Calculated properties

r2SCAN run on Hf2NbPt (P4/mmm) finished: average Bader charge of Hf = 1.15 e, average Bader charge of Nb = -0.47 e, average Bader charge of Pt = -1.83 e
r2SCAN run on CuGe3La2 (Pmm2) finished: enthalpy of formation = -0.79 eV per atom